Computed values

Compound  Space group  Case  Theory  Remark  Result  experiment
SrSn2Se4  Fdd2  on the r2SCAN+rVV10 structure  TASK  it relaxed far from the starting structure  theoretical minimum direct band gap 1.97 eV  -
hcp Ho  P63/mmc  -  r²SCAN+rVV10  4f moments left out  total magnetic moment per atom 0.59 μB/atom  saturation moment per atom = 10.3 μB